Crystal	Symmetry	Theory	Average volume per atom [Å³ per atom]
GeHfO$_8$Si$_2$	Pmmm	MACE-MPA-0 (machine-learned potential)	10